We ran r2SCAN+rVV10 on the etch step (*O)3SiF + H(g) → (*O)2SiF• + *OH (H• breaking the Si-O back bond, from the O side) on low-cristobalite SiO₂(101) surface with 4.9 F per 100 Å² (1.63 nm² cell) and found that its outward dipole moment of the cell with the products adsorbed, relative to the unreacted surface is 0.11 e Å.
We ran r2SCAN+rVV10 on the reaction SiH3(NiPr2) → SiH3* + NiPr2* (dissociative adsorption) on bare Si(100), with buckled dimers (p(2×2)) (1.18 nm² cell) and found that its change in outward dipole moment per cell from the initial surface to the transition state is 0.48 e Å and its Hirshfeld charge on the reacting N atom in the transition state is -0.12 e.